Calculations on Hg3Ag [Pmm2] with DFT-PBEsol yield a V/N of 20.6 A^3/atom.
With PET-OMat-S (machine-learned potential), we obtain for Ca2Cu3As [R-3m] (remark: without LO-TO splitting) an ω_max(Γ) of 210 cm-1.